{"formula": "GaN (0001) slab carrying 0.75 Cl per top Ga", "case": "ligand transfer Cl* + HCOOH → HCOO* + HCl, which hands HCOO to a top Ga atom (originally bonded to 3 N and 2 Cl), cell area 1.05 nm²", "xc": "r²SCAN+rVV10", "remark": "the polar slab has an unscreened field", "Bader charge of the reacting Cl at the TS [e]": -0.36, "Bader charge of the reacting H at the TS [e]": 0.44}
{"formula": "pristine TiN(100) surface", "case": "reaction TiCl3* → TiCl2* + Cl* (further dissociation; following TiCl4 → TiCl3* + Cl*; the grafted Ti is bonded to one N of the surface), surface supercell of 1.16 nm²", "xc": "r²SCAN+rVV10", "net Bader charge of the reacting Cl atom at the saddle point [e]": -0.70}